Calculated properties

Crystal  Symmetry  Case  Functional  Result
Cu  Fm-3m, #225  decohesion at a (111) layer of yttrium atoms substituting for copper, Y areal density 4.52 nm⁻², i.e. 1 per 4 in-plane primitive cells, uncharged cell, interlayer spacing 2.06 Å at the cut  DFT (r2SCAN)  rigid decohesion energy at an opening of 0.25 Å 0.119 J m-2; rigid decohesion energy at an opening of 0.45 Å 0.306 J m-2; rigid decohesion energy at an opening of 0.58 Å 0.442 J m-2; rigid decohesion energy at an opening of 0.65 Å 0.515 J m-2; rigid decohesion energy at an opening of 0.9 Å 0.768 J m-2; rigid decohesion energy at an opening of 1.4 Å 1.193 J m-2
Si  Fd-3m, #227  decohesion at a (100) layer of indium atoms substituting for silicon, In areal density 1.69 nm⁻², i.e. 1 per 4 in-plane primitive cells, uncharged cell, interlayer spacing 1.36 Å at the cut  DFT (r2SCAN)  decohesion energy for complete rigid separation 4.261 J m-2